Simulation summary

crystal  space group  system  method  remark  result
Ga4IrZn  I4/mcm, #140  neutral Zn-site vacancy (V_{Zn}), relative to the pure elements, supercell of 24 atoms  HSE06 hybrid DFT  doubtful: it includes the strain energy of another functional's geometry  defect formation enthalpy ΔH_f 0.90 eV
BiSb2ScSe6  Cm, #8  -  rVV10  doubtful  directional harmonic mean hole mass ⟨1/m_h*⟩⁻¹ 0.382 m_0
GeSi6C  R3m  (11-20) surface, 5.5 Å film  HSE06 hybrid DFT  doubtful: it includes the strain energy of another functional's geometry  specific surface energy 1.26 J m⁻²
In2MgSr3  P4/mmm, #123  -  r2SCAN+SOC  doubtful  density of electronic states g(E) within roughly 0.2 eV on either side of the Fermi level 0.668 states/eV per atom
Ga2N4SnZn  Pmm2, #25  vanadium dopant on a Sn site, substitution level 1/4  HSE06 hybrid DFT  -  calculated gap between the highest occupied and lowest unoccupied levels 1.328 eV; total magnetic moment per cell 1 Bohr magnetons; maximum site-projected spin moment 0.844 Bohr magnetons
InPd6Sb  P-6m2, #187  -  MACE-MPA-0 (machine-learned potential)  -  cell volume per atom 16.6 Å^3/atom
AsSSc3Se  Imm2, #44  -  PET-OMAD-S (machine-learned potential)  -  Debye temperature derived from elastic moduli 417.0 K
CaINSr  P6_3mc, #186  Te dopant on an I site (Te_{I}), substitution level 1/8  r2SCAN meta-GGA  doubtful: the moment doesn't fit the electron count, so bands are partly filled on this k-mesh  total magnetic moment per cell 0.776 Bohr magnetons; maximum site-projected spin moment 0.290 Bohr magnetons
K2NiF4-type Ba2O4Zr  -  Gd dopant on a Ba site (Gd_{Ba}), substitution level 1/10  r2SCAN meta-GGA  doubtful  total magnetic moment per cell 6.889 Bohr magnetons; maximum site-projected spin moment 6.903 Bohr magnetons
alpha-PbO2-type manganous fluoride  -  neutral Mn-site vacancy (V_{Mn}), supercell of 24 atoms  r2SCAN meta-GGA  -  total magnetic moment per cell 3 Bohr magnetons; maximum site-projected spin moment 4.378 Bohr magnetons
CoMn2Zn  P4mm, #99  (110)-oriented surface, 4.0-Å-thick slab  HISS  doubtful: it includes the strain energy of another functional's geometry  specific surface energy 0.39 J m⁻²
zinc blende magnesium selenide  -  W dopant on a Mg site (W_{Mg}), substitution level 1/27  optB88-vdW  doubtful: it includes the strain energy of another functional's geometry  substitutional energy 6.52 eV